Y/W co-substituted Pca2₁ HfO₂ (Y on 6.25% of cation sites, W on 3.12% of cation sites), zero stress, one Hf₂₉Y₂WO₆₄ special quasirandom structure (SQS)
functional: r2SCAN+rVV10
effective coordination number of Y: 6.7
average bond length of Y: 2.257 Å
effective coordination number of Hf: 6.7
average bond length of Hf: 2.131 Å
effective coordination number of W: 6.3
average bond length of W: 1.970 Å

Y-doped antipolar orthorhombic Pbca Hf₀.₅Zr₀.₅O₂ with 12.5% Y on the cation sites and 3.12% charge-compensating O vacancies on the O sites, on a (111) polar-phase template at +2% epitaxial strain, in its own energetically favored orientation, one Hf₁₄Zr₁₄Y₄O₆₂ quasirandom configuration
functional: r2SCAN+rVV10
effective coordination number of Y: 6.7
average bond length of Y: 2.296 Å
effective coordination number of Hf: 6.6
average bond length of Hf: 2.135 Å
effective coordination number of Zr: 6.5
average bond length of Zr: 2.151 Å